Calculated properties

Formula, Symmetry, Case, Method, Remark, Result
Pb2ZnGe2O7, "P-421m, no. 113", 9 GPa, r2SCAN, -, onset of strong absorption (10 per μm) 4.178 eV; reflectance at 589 nm 13.18 %; refractive index at 589 nm 2.140; extinction coefficient at 589 nm 0.000; refractive index at 193 nm 2.167; extinction coefficient at 193 nm 1.080
Sc2In2Al3As7, "Cm, no. 8", -, r2SCAN, -, mean distance from the As site to its 6 nearest neighbours 2.735 Å
CS2, "Cmce, no. 64", -2.4% equibiaxial strain in (001), HSE06+D3, -, volume 29.2 Å³ per atom
LiBGeO4, "I-4, no. 82", "(110) plane strained biaxially by +1%, remaining dimensions unchanged", HSE06@PBE, -, computed band gap 6.58 eV
Ba2CdSe3, "Pnma, no. 62", -, MACE-MPA-0 (machine-learned potential), -, formation energy -1.59 eV per atom
TaRh2, Immm, -, r2SCAN, -, transverse speed of sound in a polycrystal 2.267 km/s; elastic Debye temperature 307.8 K
Mg2Cu4SiGeS6Se2, "Cm, no. 8", 5 GPa, OFR2, -, mean electron effective mass 0.28 electron masses
SrMg2Nb2O8, "R3m, no. 160", -, r2SCAN+rVV10, -, computed smallest direct gap 4.277 eV
RbKGeF6, "P312, no. 149", -, HSE06, -, computed band gap 8.17 eV
Al3BNP3, Cm, +2% biaxial strain in the (010) plane, revM06, -, onset of strong absorption (10 per μm) 4.349 eV; reflectance at 589 nm 21.15 %; refractive index at 589 nm 2.703; extinction coefficient at 589 nm 0.002; refractive index at 193 nm 3.645; extinction coefficient at 193 nm 1.778
W2Ru, "I4/mmm, no. 139", -, SCAN+rVV10, -, formation energy 0.25 eV per atom
Pd2CuGe, "Fm-3m, no. 225", -, AM05, doubtful: it includes the strain energy of another functional's geometry, formation energy -0.35 eV per atom